| Formula | Symmetry | System | Functional | Remark | Result |
|---|---|---|---|---|---|
| polar orthorhombic HfO2 (S.G. 29, Pca21), 3.12% O site vacancies, uncompensated | - | (001) film at 0% biaxial strain, Hf32O62 cell, uniform polarization reversal through the tetragonal structure | PBEsol | the same calculation in r2SCAN+rVV10 missed its lab check; real films switch at far lower fields | intrinsic coercive field from the path's steepest slope (forward) 17.7 MV/cm; intrinsic coercive field from the path's steepest slope (backward) 17.6 MV/cm |
| SiO2(101) (α-cristobalite, 4.9 single silanols/nm²) | - | band of the antisymmetric deformation of CH3 bonded to N (mixed with the antisymmetric deformation of CH3 bonded to C; scissor of CH2 bonded to C and N; 7 modes per cell) at the reacting site after the step O-H* + Hf(NEtMe)4 → O-Hf(NEtMe)3* + HNEtMe, 1.6 nm² cell | r2SCAN+rVV10 | such values missed their lab check in r2SCAN+rVV10; the product may have lower forms | harmonic wavenumber (intensity-weighted mean) 1482 cm-1; harmonic wavenumber with D in place of H 1068 cm-1 |
| ferroelectric Pca2_1 Hf0.5Zr0.5O2(001) film sandwiched between Mo(110) electrodes under short-circuit conditions | - | 8 cation planes thick, ordered alloy, bcc Mo strained to fit the film, abrupt single-domain model, polarization counted from cubic fluorite, with W in place of all the outermost cations and 1 O added for each outermost cation at its top interface, at the bottom electrode | LDA on r2SCAN+rVV10 geometries | the same calculation in r2SCAN+rVV10 missed its lab check; includes any change in the interface's bonding | change in the electron barrier on polarization switching (pointing away from the electrode minus toward it) 0.18 eV |
| surface reaction CH3CH_ads → CH3_ads + CH_ads at the N/Ti-terminated (100) surface of TiN | - | - | r2SCAN+rVV10//rev-vdW-DF2 | not checked against measurements | reaction energy (each species adsorbed separately) 0.47 eV |
| gaseous (3-aminopropyl)triethoxysilane (APTES) | - | Si atom (bonded to 3 O and C), isolated molecule | r2SCAN+rVV10 | - | shortest bond length Si-O 1.63 Å; longest bond length Si-O 1.64 Å; bond length Si-C 1.86 Å |
| alpha-Al2O3 | R-3c | C on O's site, charge -1, spin 1/2, about C2 symmetry, nucleus: C with 4 Al at 1.88 to 1.97 Å, part of the defect and with the most spin | PBEsol on HSE06 geometries | - | isotropic ¹³C hyperfine coupling a 30.1 MHz; axial ¹³C hyperfine coupling b (A∥ = a + 2b) 61.5 MHz; net spin on the atom (in its Voronoi cell) 0.701 electrons |
| second transition state in the aqueous cleavage of the Si-Si bond of Si(SiH3)2(OH)-SiH3 (a cluster model of silicon) by water | - | 4 further explicit waters, in pure water, associative path; at this point: H transfer | B3LYP-D4/C-PCM | - | Si-Si distance (bond to the leaving group) 2.537 Å; magnitude of the imaginary frequency 586 cm-1 |
| β-gallium oxide | - | vacancy-vacancy pair (V_O–V_O), on the O site with 3 Ga neighbours at a mean 1.91 Å and the O site with 3 Ga neighbours at a mean 1.87 Å, net spin 1 μB at charge +3 and 0 μB at charge +2, in a metastable form at charge +3 | HSE06 | one charge is never the lowest (negative U); the pair isn't bound at some charges; the host also self-traps holes; such energies were too low in their lab check | vertical photoionization energy (hole release from charge +3) 2.37 eV |
| rock salt AlN with Ca on 12.5% of the cation sites and Hf on 12.5% of the cation sites | - | stress-free, one quasi-random Al36Ca6Hf6N48 cell | r2SCAN+rVV10 | this method missed its lab check | energy relative to the wurtzite phase 241.0 meV per formula unit |
| decomposition of adsorbed SiI3OC(CH3)(CHC(CH3)(O)) to adsorbed acetylacetonate and adsorbed SiI3 on the ruthenium/silicon-terminated (110) face of RuSi in the CsCl structure | - | acac: acetylacetonate | RPBE//rev-vdW-DF2 | it probably has a faster way to split; only an estimate, as no saddle converged | energy of the transition state relative to the gas-phase reactant 1.54 eV |
| a-In–Ga–Zn–O with cation ratio In:Ga:Zn = 2:1:2 | - | O atom (bonded to 2 Ga and 2 Zn; 2.86 Å from the defect) at an O vacancy holding two H (charge 0; as two H on metals; the missing O was bonded to 3 In and 1 Ga; nearest metals Ga at 1.9 Å, In at 2.3 Å, In at 2.6 Å, In at 2.6 Å and Ga at 3.3 Å) | r2SCAN | such values missed their lab check; a learned potential made the glass | quadrupole coupling C_Q of ¹⁷O 2.36 MHz; field-gradient asymmetry η 0.58 |
| amorphous In-Ga-Zn oxide (In:Ga:Zn = 1:1:2) | - | O atom (bonded to 2 In, 1 Ga and 1 Zn; to 2 In and 1 Ga without the defect; 3.43 Å from the defect) at an O vacancy (charge +2; the missing O was bonded to 3 In and 1 Zn; nearest metals In at 2.1 Å, In at 2.2 Å, Zn at 2.4 Å, In at 2.8 Å and Zn at 3.5 Å) | HSE06 on r2SCAN geometries | such values missed their lab check; a learned potential made the glass; includes a lasting rearrangement of the glass | quadrupole coupling C_Q of ¹⁷O 3.83 MHz |
| step ZnF(ad) + H(ad) → HF(ad) + Zn(ad) on the Rh (111) facet | - | - | RPBE//rev-vdW-DF2 | the saddle is only one stage's, and another may be higher; DFT didn't follow the whole path | activation barrier from the separately adsorbed reactants 1.03 eV |
| aqueous cleavage of the Si-N bond of Si(OPO(OH)2)(OH)2-NHSiH3 (a cluster model of nitride in phosphoric acid) by HF | - | 3 further explicit waters, etchant at 1 mol/L, associative path | LC-ωPBE-D3(BJ)/SMD//B3LYP-D4 | this method missed its lab check; ωB97M-V's Si-N barriers are far below those from measured etch rates | Gibbs energy barrier at 25 °C (largest rise from the reactants or any minimum reached first) 27.8 kJ/mol; log10 of the Eyring rate per bond in s⁻¹ (25 °C, 1 mol/L of etchant) 7.9 |
| InGaZnO4 (amorphous, quench rate = 270 K/ps) | - | O atom (neighbours Ga at 2.07 Å (which has 5 O), In at 2.16 Å (6 O), In at 2.16 Å (6 O), In at 2.19 Å (4 O); 2.85 Å from the defect) at an O vacancy (charge +1; the missing O was bonded to 1 In and 2 Zn; nearest metals Zn at 1.7 Å, In at 1.9 Å, Zn at 2.3 Å, In at 3.3 Å and Zn at 3.3 Å) | HSE06 on r2SCAN geometries | a learned potential made the glass; it may ionize in a larger cell; this form is never the stable one in HSE06 | net s spin on the atom (in its PAW sphere) 0.007 electrons; net p spin on the atom (in its PAW sphere) 0.044 electrons |
| zinc-blende gallium arsenide | F-43m | iron dopant on a gallium site, neutral, 5 unpaired electrons | PBEsol (partly with r2SCAN force constants) + T-matrix and Boltzmann transport | the same calculation in r2SCAN missed its lab check; leaves out scattering by the defect's spin or reorientation; the change in the bonds probably reaches beyond the atoms calculated | lattice thermal conductivity at 300 K (1e17 defects/cm³) 35.9 W/(m K); lattice thermal conductivity at 300 K (1e18 defects/cm³) 35.8 W/(m K); lattice thermal conductivity at 300 K (1e19 defects/cm³) 35.0 W/(m K); lattice thermal conductivity at 300 K (1e20 defects/cm³) 29.2 W/(m K); lattice thermal conductivity at 300 K (1e21 defects/cm³) 15.4 W/(m K) |